Compound & Symmetry & Case & Theory & Theoretical band gap [eV] \\
\hline
KH & Pm-3m & fixed RbH cell & TASK & 4.9 \\
Ga₄NP₂As & I-42m & - & DD-r²SCANH & 1.6 \\
ZrTiS₂Se₂ & P-3m1 & external pressure of 6 GPa & r²SCAN+D3(BJ) & 0.0 \\
ZnLiRbO₂ & I-4m2 & - & HSE & 3.9 \\
NiAs-type TiSe & - & (11-20)-plane biaxial strain: -2% & HSE & 0.0 \\
RbNaPtC2 & P3m1 & - & AM05 & 0.6 \\
B2AsP & Pmc21 & - & GGA-PBEsol & 0.7 \\
W₂ZrS₅Se & Cm & (001)-plane biaxial strain: +1.5% & GGA-PBEsol & 0.0 \\
ZrAg₃KSe₄ & P-43m & - & DD-r²SCANH & 2.7 \\
Pt₂HfSi₂ & I4/mmm & - & r²SCAN+rVV10 & 0.0 \\
TlCs₂PO₄ & Imm2 & - & GW (G0W0 from r²SCAN) & 5.6 \\
InHgSe & P-6m2 & - & r²SCAN & 0.4 \\